{"compound": "tricarbonyl(2,3-dimethylbutadiene)ruthenium adsorbed on α-cristobalite SiO2(101) with 2.4 OSiMe3 and 2.4 OH per nm²", "system": "coverage 0.61 per nm², intact", "method": "r2SCAN+rVV10", "remark": "not checked against measurements; distant slab atoms move, so it may depend on the cell's size; one of several forms of this termination", "energy of adsorption, negative when adsorption is favorable [eV]": -0.62}